DFT results

r2SCAN predicts that orthorhombic CoNaH4 [Cmcm, no. 63] has a calculated minimum direct energy gap of 0.70 eV. r2SCAN+U gives cubic MoNaK2F6 [Fm-3m, no. 225] a calculated minimum direct energy gap of 4.50 eV. HSE06 predicts that tetragonal MnCuF4 [I4/mcm, no. 140] has a calculated minimum direct energy gap of 4.04 eV and a ρ of 4.70 g/cm³. HSE06 gives orthorhombic Li5GeAs3 [Imm2, no. 44] a calculated minimum direct energy gap of 0.36 eV.